{"compound": "N dangling bond (backed by three Al) with O in place of the N near the interface of Al2O3 on Al0.25Ga0.75N(0001)", "system": "1.3 Å inside Al0.25Ga0.75N from interface 2, Al2O3/Al0.25Ga0.75N on the (000-1) N face", "method": "r2SCAN", "remark": "one site in one model; shallow levels aren't counted", "stable defect charge at E_F − E_V = 0, with E_V that of Al0.25Ga0.75N [e]": 1, "stable charge state for the Fermi level at the Al0.25Ga0.75N conduction band minimum [e]": 0.00}
{"compound": "Ga3≡N• dangling bond near the Si3N4/polar Al0.25Ga0.75N interfaces", "system": "1.0 Å inside Al0.25Ga0.75N from interface 2, Si3N4/Al0.25Ga0.75N on the (000-1) N face", "method": "HISS", "remark": "one site in one model; shallow levels aren't counted", "stable defect charge at E_F − E_V = 0, with E_V that of Al0.25Ga0.75N [e]": 0.00, "stable charge state for the Fermi level at the Al0.25Ga0.75N conduction band minimum [e]": -1}